[r²SCAN] In2STe, neutral indium vacancy defect (Vac_{In}) (next to 1 In and 3 S) in a sheet, 36-atom simulation cell: calculated widest DOS gap near the Fermi level E_F = 0.870 eV, calculated electronic gap between occupied and empty levels = 0.000 eV
[SG4] AtBi [#12], arsenic dopant on a bismuth site (As_{Bi}) (3-fold site), substitution level 1/12: calculated widest DOS gap near the Fermi level E_F = 0.298 eV, calculated electronic gap between occupied and empty levels = 0.298 eV
[r2SCAN0] Ga2In2SeTe3 [#156], cadmium dopant on an indium site (Cd_{In}) (site 1 of 2), substitution level 1/8: calculated widest DOS gap near the Fermi level E_F = 0.880 eV, calculated electronic gap between occupied and empty levels = 0.000 eV
[HSE12s] GeSi5 [#186], neutral silicon vacancy defect (Vac_{Si}) (site 3 of 5), 48-atom simulation cell (remark: doubtful: the cell, or its vacuum, may be too small for this result): calculated widest DOS gap near the Fermi level E_F = 0.735 eV, calculated electronic gap between occupied and empty levels = 0.735 eV